{"compound": "monoclinic ZrO2", "space_group": "P2_1/c, #14", "system": "Ir_Zr defect, charge -2, spin 1/2, about C1 symmetry, nucleus: Zr with 7 O at 2.03 to 2.29 Å, 3.81 Å from the atom with the most spin", "method": "PBEsol on HSE06 geometries", "remark": "hardly checked against measurements for such a metal; this charge is never the stable one; the isotropic part lacks core polarization", "axial ⁹¹Zr hyperfine coupling b (A∥ = a + 2b) [MHz]": -0.67}
{"compound": "ordered Hf0.5Zr0.5O2", "space_group": "Pc, #7", "system": "W_Hf-F_O complex, polar orthorhombic phase, Hf and Zr in alternate (001) planes, charge +1, spin 1, on the O site with 2 Hf and 1 Zr at a mean 2.11 Å, about C1 symmetry, nucleus: Zr with 7 O at 2.03 to 2.29 Å, 3.38 Å from the atom with the most spin", "method": "DD-PBE0 on HSE06 geometries", "remark": "hardly checked against measurements for such a metal; the isotropic part lacks core polarization", "axial ⁹¹Zr hyperfine coupling b (A∥ = a + 2b) [MHz]": -0.42}